Computed values

non-crystalline InGaZnO4 formed by cooling at 3 kelvin per picosecond, Zn atom (bonded to 4 O; 3.93 Å from the defect) at an O vacancy (charge +2; the missing O was bonded to 3 In; nearest metals In at 2.2 Å, In at 2.3 Å, In at 2.4 Å, Zn at 2.8 Å and Ga at 3.4 Å) / r2SCAN meta-GGA (remark: not checked against measurements; a learned potential made the glass; includes a lasting rearrangement of the glass; without the cell's charged background, about 0.2 eV higher per unit of positive charge; with the core hole its sign may differ) / initial-state Zn 1s core-level binding energy shift relative to the Zn average in the defect-free film: -0.17 eV / change in the atom's initial-state Zn 1s binding energy on introducing the defect: 0.12 eV